Computed values

Within PW91, the (11-20) surface plane of PbSiC2 (P3m1) (3.4 Å film) is found to have a CBM depth below vacuum of 4.3 eV.